| Compound | Symmetry | Case | Theory | Remark | Result |
|---|---|---|---|---|---|
| cubic GaN | No. 216 | antimony replacing nitrogen at the intrinsic stacking fault on the (111) plane, net charge 0 e | DFT (r2SCAN) | not checked against measurements | ΔE_seg (site adjacent to the fault plane, nearest position, negative = segregation favored) 0.128 eV; E_seg at the most stable site near the fault, negative for binding -0.025 eV; Δγ per 1% of sites (dilute random solution estimate) 2.9 mJ/m² |
| cubic SiC | No. 216 | Tl substituting for Si at an extrinsic stacking fault (ESF) on (111), net charge -1 e | DFT (r2SCAN) | not checked against measurements | dopant segregation energy at the site closest to the fault plane, taken from the side of the polar fault with the lower dopant energy, negative values meaning segregation is favored 0.133 eV; dopant segregation energy at the most favorable site near the fault, taken from the side of the polar fault with the lower dopant energy, negative values meaning segregation is favored -0.023 eV |